## rutile SnO2 (P42/mnm), Ag interstitial
r2SCAN with HSE06 band edges results
remark: a lower state may be missing
zero phonon line (hole capture at charge +1): 1.43 eV
relaxation energy (hole capture at charge +1): 1.02 eV
mean phonon energy (hole capture at charge +1): 33 meV
classical barrier to nonradiative capture (hole capture at charge +1): 0.04 eV